{"formula": "SnTiSrBaO6", "sg": "F-43m, #216", "case": "substitutional La impurity at the Sr site (La_Sr), 1 out of 4", "xc": "PBE+U", "remark": "doubtful", "net spin magnetic moment per cell [Bohr magnetons]": 0.115, "largest on-site spin moment [Bohr magnetons]": 0.024}